DFT results

- MoSTe (space group R3m, rhombohedral): TASK theoretical band gap 0.72 eV